Computed values

| crystal | system | theory | remark | harmonic wavenumber [cm-1] |
|---|---|---|---|---|
| SiO₂(101) (α-cristobalite, 4.9 single silanols/nm²) | band of the O-H stretch of weakly hydrogen-bonded OH bonded to Si (the lower in wavenumber of 2 such; one mode per cell) at the reacting site before the step O-H* + InMe3 → O-InMe2* + CH4, 1.6 nm² cell | PBEsol | such values missed their lab check in r2SCAN+rVV10 | 3493 |